Q: What does PBEsol at r²SCAN's lattice give for a nearest-neighbor Zr_{La}–O_{i} pair in hexagonal La2O3 (P-3m1) (net charge +1, oxygen site of coordination number 6, defect symmetry C1)?
A: The bond length O-O (at the defect) is 1.458 Å.